Calculated properties

InSSb₃Te₅ (Pm) by HISS => calculated smallest direct gap 0.934 eV
ordered Ge₀.₇₅Si₀.₂₅ (R3m), +2% (0001) biaxial strain by evGW0@r2SCAN => calculated smallest direct gap 0.649 eV
CuC2N3 (Cmcm), -1% biaxial strain in the (001) plane by LDA => calculated smallest direct gap 2.495 eV
half-Heusler BiLiMg by GLLB-SC => calculated smallest direct gap 1.482 eV [expt.: band gap 0.4 eV (antifluorite type)]
N₃WY (R3c), -2% axial strain in the [112̄0] direction by rev-vdW-DF2 => calculated smallest direct gap 1.496 eV
Ga₃NP₂ (I4̄m2) by HSE06 => calculated smallest direct gap 1.106 eV
R-phase BiFeO₃ by DSH => calculated smallest direct gap 4.123 eV, largest spin moment on one atom 4.284 μB [expt.: ordered moment 3.8 μB (for Fe, approximate)]
CaLiRbSe₂ (I4̄m2) by TASK => calculated smallest direct gap 4.892 eV
ordered Mg₀.₆Zn₀.₄S₀.₆Se₀.₄ (R3m) by HSE06 => calculated smallest direct gap 3.169 eV
ordered Sr₀.₅Ca₀.₅SnO₃ (Imm2) by HISS => calculated smallest direct gap 4.771 eV
Bi₂NaO₆Sc (R3) by DD-RSH-CAM => calculated smallest direct gap 2.299 eV
ordered SrAs₀.₂₅P₂.₇₅ (P1), at the lattice parameters of Ba₄AsP₁₁ by PBEsol => calculated smallest direct gap 1.351 eV
2H-CuO₂Y (P6₃/mmc), +1.6% axial strain in the [0001] direction by DD-RSH-CAM => calculated smallest direct gap 5.249 eV
Rb2AuBi (Cmcm) by HSE06 => calculated smallest direct gap 1.296 eV
YTiNO2 (I212121) by PBEsol+U => calculated smallest direct gap 2.040 eV
ordered ZnS₀.₅Se₀.₅ (P4̄m2) by PBEsol => calculated smallest direct gap 1.558 eV
ordered Mg₀.₇₅Zn₀.₂₅O (Imm2), under an applied pressure of 4 GPa by PBEsol+D3(BJ) => calculated smallest direct gap 2.796 eV
In₂O₆Zn₃ (R3m) by HSE06 => calculated smallest direct gap 2.227 eV [expt.: In2O6Zn3 (lamellar, wurtzite-type ZnO slabs interspersed with InO3 lamella, R-3m): band gap 2.6 eV]
ordered BaScAgSe₀.₅S₂.₅ (Cm) by HSE06 => calculated smallest direct gap 1.605 eV
Cs4Ca2Te3S (Cm), +1.5% shear strain between [001] and [010] by HSE06 => calculated smallest direct gap 3.256 eV
InNa₂O₄Y (P2/m), at the lattice parameters of Na₂YBiO₄ by r2SCAN => calculated smallest direct gap 2.696 eV
O₆SrV₂ (C2/m) by HSE06 => calculated smallest direct gap 4.497 eV
F₆NO₂P (Cmmm), under an applied pressure of 1 GPa by HSE06+D3 => calculated smallest direct gap 5.475 eV
LaLu₃O₆ (Pmn2₁) by r2SCANh => calculated smallest direct gap 3.804 eV
ordered Sr₀.₅Ca₀.₅O (P4/mmm) by MS-B86bl => calculated smallest direct gap 3.773 eV
MgCd3Se4 (R3m) by DD-RSH-CAM => calculated smallest direct gap 2.450 eV
Ba2HFI2 (P-4m2), +0.8% uniaxial strain along [110] by DD-r2SCANH => calculated smallest direct gap 5.630 eV
Cl₆InLi₂Na (R3), (101̄0) plane strained biaxially by -2.4%, remaining dimensions unchanged by CAM-B3LYP => calculated smallest direct gap 8.186 eV, energy relative to the unstrained cell 4.793 meV/atom, mean in-plane stress, positive in tension -1.564 GPa
Ba₂LaO₆Ta (R3̄), +1.6% axial strain in the [11̄00] direction by r2SCAN-L (remark: doubtful: the cells may differ in a second way, such as a distortion that only some of them made, so their differences needn't come from the stated change) => calculated smallest direct gap 3.881 eV
MgPb₄SSe₄ (R3m) by PBEsol0 => calculated smallest direct gap 2.194 eV
AsRbSr (P4/nmm) by rSCAN => calculated smallest direct gap 1.338 eV
ordered In₀.₃₇₅Ga₀.₆₂₅P₀.₂₅As₀.₇₅ (R3m), (0001) plane strained biaxially by +1.6%, remaining dimensions unchanged by CAM-B3LYP => calculated smallest direct gap 2.742 eV, energy relative to the unstrained cell 6.647 meV/atom, mean in-plane stress, positive in tension 2.657 GPa